Calculated properties

| Formula | Symmetry | Case | Functional | Remark | Result |
|---|---|---|---|---|---|
| (100)-oriented PtAgCu2 surface | I4/mmm | t_film = 8.0 Å | PBEsol | - | WF 4.9 eV |
| Nb2VRh | P4_2/mmc | Mo_V, substitution level 1/8 | HSE06 | - | DOS within ~0.4 eV of E_F 0.652 states/eV per atom |
| (001)-oriented IrPTe surface | P2_1/c | t_film = 12.1 Å | vdW-DF-C09 | - | calculated lowest direct band-gap energy E_dir 0.246 eV |
| MgHgSn2P4 | I-4 | Ge_P, substitution level 1/16 | vdW-DF-cx | doubtful: it includes the strain energy of another functional's geometry | substitution energy E_sub 1.1 eV |